Simulation summary

We ran HSEsol on the hexagonal AuBi(10-10) surface (P6<sub>3</sub>/mmc, #194) (film 11.9 angstroms in thickness) (remark: doubtful: it includes the strain energy of another functional's geometry) and found that its surface energy is 0.5 J/m2.
When a neutral Ni vacancy in Ru2CoNi2Al5 (P4/mmm) (40-atom cell) is calculated with r²SCAN (remark: doubtful: the result may have an error that comes from the set-up or the analysis), the mean outward shift of the defect site's first shell of neighbours is -0.009 Å.
We ran LDA on an atomically thin sheet of monoclinic MnNb<sub>2</sub>S<sub>6</sub> (C2/m, #12) (2 ML) (remark: not the ground state) and found that its work function is 5.9 eV.
When platinum substituting for palladium in hexagonal SrPdAg<sub>4</sub> (P-6m2, #187) (on 1 of 6 sublattice sites) is calculated with r²SCAN, the lattice constant a is 5.622 Å, the lattice constant c is 4.563 Å, the mean distance from the doped site to its 6 nearest neighbours is 2.790 Å and the change in volume per atom is -0.033 %.
We ran r²SCAN on the orthorhombic InAl<sub>4</sub>P<sub>2</sub>As<sub>3</sub>(100) surface (Imm2, #44) (film 6.0 angstroms in thickness) and found that its electron affinity is 4.9 eV.
When Fe16InGa (C2/m) is calculated with HISS, the calculated band gap is 0.0 eV.
We ran LDA on monoclinic Li<sub>2</sub>AgVS<sub>3</sub>Se (Cm, #8) (remark: doubtful) and found that its hole mass (harmonic mean over directions) is 1.253 m_e.
When orthorhombic Ti<sub>2</sub>TaAl<sub>3</sub> (Cmmm, #65) is calculated with r²SCAN, the volume is 16 Å³/atom.
We ran EAM (force field) on ZrTaAg (P4/nmm) and found that its lowest optical phonon at the zone centre (negative if imaginary) is 72.49 cm⁻¹.
We ran r²SCAN on the trigonal Ti<sub>3</sub>VC<sub>2</sub>Sb<sub>2</sub>(11-20) surface (P3m1, #156) (film 4.8 angstroms in thickness) and found that its mean distance to the nearest neighbour is 2.198 Å, its distance between the film's outermost nuclei is 4.073 Å and its shortest distance between two atoms is 1.944 Å.
We ran MVS on platinum substituting for copper in orthorhombic CuC<sub>2</sub>N<sub>3</sub> (Cmcm, #63) (on 1 of 6 sublattice sites) (remark: doubtful) and found that its net spin moment of the cell is 0.114 μB and its largest spin moment on one atom is 0.062 μB.
We ran GGA-PBEsol on a neutral Ta vacancy (6-fold site) in Ta2WN3 (P3) (36-atom cell) and found that its density of states within about 0.4 eV of the Fermi level is 0.215 states/eV per atom.
We ran rev-vdW-DF2 on the hexagonal Mg<sub>3</sub>Y<sub>3</sub>AuCu<sub>2</sub>(10-10) surface (P-62m, #189) (film 19.2 angstroms in thickness) and found that its work function is 3.2 eV.
When aluminum substituting for gallium in hexagonal Ti<sub>2</sub>GaN (P6<sub>3</sub>/mmc, #194) (on 1 of 8 sublattice sites) is calculated with r²SCAN, the density of states within about 0.4 eV of the Fermi level is 0.415 states/eV per atom.
When Ca2BiS (R-3m) is calculated with HSE03, the density of states within about 0.4 eV of the Fermi level is 0.257 states/eV per atom.
When the orthorhombic Mg<sub>2</sub>Y<sub>2</sub>Cu(110) surface (Ibam, #72) (film 11.5 angstroms in thickness) is calculated with HSE12, the calculated band gap is 0.0 eV.
We ran r²SCAN on a neutral F interstitial in Mg6CdZnO8 (C2/m) (32-atom cell, from the pure elements) and found that its defect formation energy is 0.5 eV.
We ran HSE on the orthorhombic ZrRhAs(010) surface (Pnma, #62) (film 5.9 angstroms in thickness) and found that its work function is 4.2 eV.
We ran r²SCAN on trigonal BaTa<sub>2</sub>O<sub>6</sub> (P-31m, #162) and found that its bulk modulus is 98 GPa.
We ran rVV10 on a sheet of NpSeO5 (P21/m) (2 layers) and found that its net moment is 0.1 μB/atom.
We ran HISS on monoclinic Sn<sub>2</sub>ZrF<sub>8</sub> (C2/m, #12) (remark: doubtful) and found that its mean electron mass is 1.11 m_e.
We ran HISS on the beta-Ag<sub>2</sub>CdI<sub>4</sub>(101) surface (I-42m, #121) (film 11.3 angstroms in thickness) (remark: doubtful: it includes the strain energy of another functional's geometry) and found that its surface energy is 0.1 J/m2.
We ran r²SCAN on trigonal Na<sub>3</sub>Li<sub>3</sub>Zn<sub>2</sub>NiO<sub>6</sub> (P31m, #157) and found that its energy of formation is -1.6 eV/atom.
We ran PET-OMat-S (machine-learned potential) on Ga4AlP3Sb2 (Cm) and found that its lowest optical phonon at the zone centre (negative if imaginary) is 53.78 cm⁻¹.